Computed values

underdense amorphous InGaZnO4 of density 4.75 g/cm³, Zn atom (bonded to 4 O at 1.86 to 2.08 Å), pristine, quenched model 6 by r2SCAN with semicore states (remark: such values missed their lab check; a learned potential made the glass) => ⁶⁷Zn C_Q -23.4 MHz
a-InZnO (In:Zn = 1:3), Zn atom (bonded to 4 O; to 5 O without the defect; 3.90 Å from the defect) at an O vacancy holding two H (charge +2; as one H on metal and a hydroxyl; the missing O was bonded to 1 In and 3 Zn; nearest metals Zn at 1.9 Å, Zn at 1.9 Å, In at 2.4 Å, Zn at 2.5 Å and Zn at 3.0 Å) by LAK on r2SCAN geometries (remark: such values missed their lab check; a learned potential made the glass; the sign means little, as η is near 1) => ⁶⁷Zn C_Q 18.4 MHz
amorphous indium gallium zinc oxide with an atomic ratio of In:Ga:Zn = 5:1:6, Zn atom (bonded to 4 O; 3.45 Å from the defect) at interstitial H (charge +1; as a hydroxyl; nearest metals In at 2.6 Å, In at 2.6 Å, In at 2.7 Å, In at 2.8 Å and Zn at 3.5 Å) by LAK on r2SCAN geometries (remark: such values missed their lab check; a learned potential made the glass; includes a lasting rearrangement of the glass) => ⁶⁷Zn C_Q 17.3 MHz
amorphous indium gallium zinc oxide with an atomic ratio of In:Ga:Zn = 1:1:2, Zn atom (bonded to 5 O; 3.59 Å from the defect) at an O vacancy (charge +2; the missing O was bonded to 2 In and 2 Zn; nearest metals Zn at 2.0 Å, In at 2.4 Å, In at 2.4 Å, Zn at 3.0 Å and Ga at 3.4 Å) by r2SCAN (remark: such values missed their lab check; a learned potential made the glass; includes a lasting rearrangement of the glass) => ⁶⁷Zn C_Q 25.9 MHz, electric field gradient asymmetry parameter 0.70